Computed values

MACE-MPA-0 (machine-learned potential) run on tetragonal Ca2SnHfO6 (space group P4mm, tetragonal) finished: highest zone-centre vibration of the computed cell = 780.4 cm⁻¹
SevenNet-l3i5 (machine-learned potential) run on Hg3ZnS4 (space group Amm2) finished: highest zone-centre vibration of the computed cell = 284.5 cm⁻¹
PBE+D3(BJ) run on cubic CsHgBr3 (space group Pm-3m, cubic) finished: highest zone-centre vibration of the computed cell = 161.7 cm⁻¹
PET-MAD-S 1.6 (machine-learned potential) run on tetragonal CsKH2F4 (space group I422, tetragonal) finished: highest zone-centre vibration of the computed cell = 1498 cm⁻¹
GGA-PBEsol run on Ca4TeSe3 (space group Pm-3m) finished: highest zone-centre vibration of the computed cell = 235.3 cm⁻¹, energy of mixing from CaSe and CaTe in the Fm-3m structure = 36.40 meV/atom
GGA-PBEsol run on tetragonal SnGeO4 (space group I41md, tetragonal) finished: highest zone-centre vibration of the computed cell = 797.4 cm⁻¹
GGA-PBEsol run on cubic Na4Br3Cl (space group Pm-3m, cubic) (remark: doubtful) finished: highest zone-centre vibration of the computed cell = 164.8 cm⁻¹
RPBE run on MoWO6 (space group P4mm) (remark: doubtful: it relaxed to a cell whose proportions differ from the given one's by over 8%) finished: highest zone-centre vibration of the computed cell = 990.6 cm⁻¹
GGA-PBE run on tetragonal Li2BrCl (space group P4/mmm, tetragonal) finished: highest zone-centre vibration of the computed cell = 248.0 cm⁻¹, energy of mixing from LiBr and LiCl in the Fm-3m structure = 14.69 meV/atom
GGA-PBE run on InGaB2Sb4 (space group Cm) finished: highest zone-centre vibration of the computed cell = 510.4 cm⁻¹
MACE-MPA-0 (machine-learned potential) run on trigonal Ba2PbTi3O9 (space group P3m1, trigonal) finished: highest zone-centre vibration of the computed cell = 772.7 cm⁻¹
optB88-vdW run on cubic Ge5C3 (space group P-43m, cubic) finished: highest zone-centre vibration of the computed cell = 575.3 cm⁻¹
SevenNet-0 (machine-learned potential) run on tetragonal HfZrO4 (space group I41/a, tetragonal) finished: highest zone-centre vibration of the computed cell = 682.5 cm⁻¹, energy of mixing from HfO2 and ZrO2 in the P42/nmc structure = -1.416 meV/atom
r²SCAN run on wulfenite (PbMoO4) (space group I41/a, tetragonal) finished: highest zone-centre vibration of the computed cell = 884.1 cm⁻¹
MACE-MPA-0 (machine-learned potential) run on orthorhombic Ba2Sr2IrRhO8 (space group Amm2, orthorhombic) finished: highest zone-centre vibration of the computed cell = 596.9 cm⁻¹
PET-OMat-S (machine-learned potential) run on orthorhombic W2HfTiO8 (space group Cmm2, orthorhombic) (remark: doubtful: it relaxed to a cell whose proportions differ from the given one's by over 8%) finished: highest zone-centre vibration of the computed cell = 747.2 cm⁻¹, energy of mixing from WTiO4 and WHfO4 in the P-421m structure = 4.822 meV/atom